{"formula": "cubic ZrNi₄Rh", "sg": "F-43m, cubic", "xc": "r2SCAN", "density of states at the Fermi level [per eV per atom]": 0.89}
{"formula": "tetragonal La₈Zn", "sg": "I4/mmm, tetragonal", "xc": "r2SCAN", "density of states at the Fermi level [per eV per atom]": 1.38}